Simulation summary

| formula | symmetry | theory | result |
|---|---|---|---|
| YTiOF5 | I4mm | r2SCAN | pressure coefficient of the highest zone-center phonon frequency 6.35 cm⁻¹ per GPa; mode Grüneisen parameter of the highest-frequency zone-center phonon 0.65; ∂ω/∂P (highest-energy Raman-active phonon) 6.35 cm⁻¹ per GPa; γ_min for Γ-point modes with ω > 50 cm⁻¹ -3.01; bulk modulus K under hydrostatic loading 93 GPa; highest Γ-point phonon frequency without LO–TO splitting 909 1/cm |
| Tm5H4F11 | P-3m1 | r2SCAN | pressure coefficient of the highest zone-center phonon frequency 40.19 cm⁻¹ per GPa; mode Grüneisen parameter of the highest-frequency zone-center phonon 1.65; ∂ω/∂P (highest-energy Raman-active phonon) 40.19 cm⁻¹ per GPa; γ_min for Γ-point modes with ω > 50 cm⁻¹ -0.23; bulk modulus K under hydrostatic loading 74 GPa; highest Γ-point phonon frequency without LO–TO splitting 1798 1/cm |
| RuIr3BeSi2 | Pnma | r2SCAN | pressure coefficient of the highest zone-center phonon frequency 2.98 cm⁻¹ per GPa; mode Grüneisen parameter of the highest-frequency zone-center phonon 1.71; pressure slope dν/dP of the highest-wavenumber Raman band 3.02 cm⁻¹ per GPa; bulk modulus K under hydrostatic loading 264 GPa; highest Γ-point phonon frequency without LO–TO splitting 461 1/cm; blueshift of the highest-frequency Raman-active mode under 1% linear compression 24.0 1/cm |
| Ba3Y4O9 | R3 | r2SCAN | pressure coefficient of the highest zone-center phonon frequency 7.85 cm⁻¹ per GPa; mode Grüneisen parameter of the highest-frequency zone-center phonon 1.34; ∂ω/∂P (highest-energy Raman-active phonon) 7.85 cm⁻¹ per GPa; γ_min for Γ-point modes with ω > 50 cm⁻¹ 0.52; bulk modulus K under hydrostatic loading 112 GPa; highest Γ-point phonon frequency without LO–TO splitting 656 1/cm |
| TiRh2Pt5BeSi | I4mm | r2SCAN | pressure coefficient of the highest zone-center phonon frequency 4.20 cm⁻¹ per GPa; mode Grüneisen parameter of the highest-frequency zone-center phonon 2.07; pressure slope dν/dP of the highest-wavenumber Raman band 4.20 cm⁻¹ per GPa; γ_min for Γ-point modes with ω > 50 cm⁻¹ 1.66; bulk modulus K under hydrostatic loading 232 GPa; highest Γ-point phonon frequency without LO–TO splitting 471 1/cm |
| YAlF6 | R-3 | r2SCAN | pressure coefficient of the highest zone-center phonon frequency -21.75 cm⁻¹ per GPa; mode Grüneisen parameter of the highest-frequency zone-center phonon -0.27; ∂ω/∂P (highest-energy Raman-active phonon) -21.75 cm⁻¹ per GPa; γ_min for Γ-point modes with ω > 50 cm⁻¹ -0.74; bulk modulus K under hydrostatic loading 8 GPa; highest Γ-point phonon frequency without LO–TO splitting 641 1/cm |